Computed values

Formula & System & Theory & Remark & Segregation energy at the most favorable segregation site, referenced to the lowest-energy bulk Rh site (negative means segregation is favorable) [eV] \\
\hline
P at the Σ3(111)[1$\bar{1}$0] symmetric tilt CTB of fcc Rh & solute coverage 1.33 atoms/nm² & DFT-r2SCAN & this method missed its lab check & -0.07 \\